First-principles data

| crystal | symmetry | theory | remark | energy of mixing from Cd5STe4 and Cd5SSe4 in the C2/m structure [meV/atom] |
|---|---|---|---|---|
| Cd5STe2Se2 | Cm | rMS-RPBEl | doubtful: it includes the strain energy of another functional's geometry | 7.191 |